Computed values

1. zirconium at the coincidence interface joining Cu(111) to a graphene bilayer, most stable site, one solute atom per 0.66 nm², matched at 12:13 surface cells, rotated by 16.1°, graphene strained by -1.5% and -1.5%: r2SCAN+rVV10 (remark: an idealized interface, with no sites tried inside the graphene) shortest Zr-C distance from the solute 2.65 Å, shortest Zr-Cu distance from the solute 2.70 Å, Bader charge of the Zr solute 1.55 e, Hirshfeld magnetic moment of the Zr solute 0.00 μB, Voronoi volume of the Zr solute 15.0 Å³